First-principles data

With r2SCAN+U, we obtain for trigonal Ba3MnO9Ta2 (P-3m1, no. 164) (600 K) a lattice thermal conductivity within one 100 nm grain (a) of 2.3 W/(m K), a lattice thermal conductivity within one 100 nm grain (b) of 2.3 W/(m K) and a lattice thermal conductivity within one 100 nm grain (c) of 1.8 W/(m K). Calculations on tetragonal O3PbTi with r2SCAN yield a powder d of 18.4 pm/V, a largest d with pump and harmonic polarised alike of 21.6 pm/V and a Miller ratio of 0.153 pm/V. With r2SCAN, we obtain for orthorhombic B2NbO6Tl (Pna21, no. 33) a vibrational free energy (50 K) of 93 meV/atom, a vibrational free energy (100 K) of 90 meV/atom, a vibrational free energy (200 K) of 78 meV/atom, a vibrational free energy (298 K) of 59 meV/atom, a vibrational free energy (600 K) of -29 meV/atom and a vibrational free energy (1000 K) of -196 meV/atom. With HSE06 + spin-orbit coupling, we obtain for hole-type charge carriers in barite-type ClO4Rb (remark: The holes are so heavy that they may hop rather than move in bands, which the calculation assumes) a Seebeck coefficient at 300 K (doping 1e+18 per cm³) of 832 μV/K, a Seebeck coefficient at 300 K (doping 1e+19 per cm³) of 634 μV/K, a Seebeck coefficient at 300 K (doping 1e+20 per cm³) of 436 μV/K and a Seebeck coefficient at 300 K (doping 1e+21 per cm³) of 240 μV/K. Calculations on rhombohedral In2S3 (R-3c, no. 167) (300 K) with r2SCAN yield a lattice thermal conductivity (a) of 3.5 W/(m K), a lattice thermal conductivity (b) of 3.5 W/(m K) and a lattice thermal conductivity (c) of 4.5 W/(m K). With r2SCAN, we obtain for hexagonal CoGa2Zr6 (P-62m, no. 189) a highest phonon frequency of 229 cm-1, a mean phonon frequency of 144 cm-1, a Debye temperature of the mean phonon frequency of 276 K, a widest phonon gap of 0 cm-1, a zero point energy of 26.8 meV/atom and an isochoric specific heat at 298 K of 0.288 J/(g K). With r2SCAN, we obtain for monazite O4PPr a rms displacement along one axis at 0 K (Pr) of 0.032 Å, a rms displacement along one axis at 0 K (P) of 0.039 Å and a rms displacement along one axis at 0 K (O) of 0.057 Å. With r2SCAN, we obtain for trigonal GeO16Si7 (P3121, no. 152) (600 K) a frequency below which heat is carried (50%) of 53 cm-1 and a frequency below which heat is carried (90%) of 243 cm-1. With r2SCAN, we obtain for tetragonal BaMnNd2S5 (I4/mcm, no. 140) a highest phonon frequency of 406 cm-1, a highest longitudinal phonon frequency at gamma of 404 cm-1, a mean phonon frequency of 168 cm-1, a Debye temperature of the mean phonon frequency of 322 K, a widest phonon gap of 78 cm-1 and a zero point energy of 31.3 meV/atom. With r2SCAN, we obtain for orthorhombic AlInS5Sr2 (Cmc21, no. 36) an electronic permittivity of 5.17, an ionic permittivity of 9.32, a refractive index of 2.27, a birefringence of 0.081, a reflectance below the gap of 0.152 and an electronic polarisability of 29.2 Å³ per formula unit. With r2SCAN+U, we obtain for orthorhombic O6Ti2V (Pnnm, no. 58) (300 K) a lattice thermal conductivity (a) of 4.5 W/(m K), a lattice thermal conductivity (b) of 6.2 W/(m K) and a lattice thermal conductivity (c) of 4.9 W/(m K). With r2SCAN, we obtain for orthorhombic N3VZn2 (Cmc21, no. 36) a mean longitudinal polar phonon of 78 meV.